r2SCAN+rVV10 run on (0001)-oriented wurtzite-phase ZnO, surface-hydroxylated to 5.6 bridging OH groups/nm², surface Zn atom (bonded to 4 O; 1.3 Å below the adsorbate-free surface's top heavy atom; one of 4 alike) beside intact adsorbed SiF4, coverage 0.92 × 10¹⁴ cm⁻² (remark: the slab has an unscreened polarization field; a bond of the surface opens) finished: shortest bond length Zn-O = 1.94 Å, longest bond length Zn-O = 2.09 Å